Simulation summary

trigonal Cu1 Fe3 Y6 in P-3, #147 by MACE-MPA-0 (machine-learned potential) -> volume 23 Å³ per atom
trigonal Ag2 Au1 in P-3m1, #164 by GGA-PBE (remark: doubtful) -> density of states within about 0.4 eV of the Fermi level 0.274 states/eV per atom